Calculated properties

HfCr4C5 (R-3m) was studied in r²SCAN, where its spin polarisation near the Fermi level equals 43.70 % and its largest local spin magnetic moment μ$_{spin}$ equals 1.808 μ_B.